Calculated properties

According to r²SCAN, an O atom (bonded to 1 In and 2 Ga; 2.90 Å from the defect) at an O vacancy (charge 0; the missing O was bonded to 1 In, 2 Ga and 1 Zn; nearest metals Ga at 1.6 Å, In at 2.1 Å, Ga at 2.2 Å, Zn at 2.5 Å and Ga at 2.9 Å) in low-density amorphous InGaZnO₄ (4.75 g/cm³) (remark: not checked against measurements; a learned potential made the glass; with the core hole its sign may differ) has an initial-state O 1s core-level shift (CLS) from the mean O binding energy in the defect-free film of -0.19 eV and a ΔEB(O 1s, initial state) with respect to the same site in the defect-free cell of 0.06 eV.
At the r²SCAN level, an O atom (bonded to 2 In and 1 Zn; to 2 In and 2 Zn without the defect; 2.16 Å from the defect) at an O vacancy (charge +2; the missing O was bonded to 1 In, 1 Ga and 1 Zn; nearest metals Zn at 2.4 Å, Ga at 2.7 Å, In at 2.8 Å, Zn at 3.2 Å and Zn at 3.3 Å) in amorphous In-Ga-Zn oxide (In:Ga:Zn = 5:1:6) (remark: not checked against measurements; a learned potential made the glass; without the cell's charged background, about 0.2 eV higher per unit of positive charge; with the core hole its sign may differ) shows an initial-state O 1s core-level shift (CLS) from the mean O binding energy in the defect-free film of -0.54 eV and a ΔEB(O 1s, initial state) with respect to the same site in the defect-free cell of -0.05 eV.